Computed values

Formula	Space group	Case	Theory	Result	measured
CaIn2O4	P-6	-	HSE06 hybrid DFT	calculated energy gap 3.4 eV	CaIn2O4 (Pnma): band gap = 3.2 eV (powder, approximate, RuO2-loaded photocatalyst)
MgTiRh(001) surface	P4/nmm	-	r2SCAN meta-GGA	surface energy 0.7 J/m^2	-
BaSrFe4O8	P-31m	-	r2SCAN+U	calculated minimum vertical gap between the valence and conduction bands 3.66 eV	-
Ti3ZnO	Cmcm	-	r2SCAN meta-GGA	surface energy of the most stable facet and termination 1.83 J/m^2; Φ (lowest-energy face, lowest-energy termination) 3.86 eV	-
Sr2SnBi2	Immm	(112) surface	r2SCAN meta-GGA	surface energy 0.5 J/m^2	-
beta-MoNi4(110) surface	-	non-spin-polarized	r2SCAN meta-GGA	work function φ 4.5 eV	-
Li2CdSn	Fm-3m	-	r2SCAN+rVV10	incompressibility 42 GPa	-
HfGeO4	I41/a	-	HSE06 hybrid DFT	min[E_CB2(k) − E_CB1(k)] for k near the CBM (HSE06, up to 5 eV) 0.67 eV	-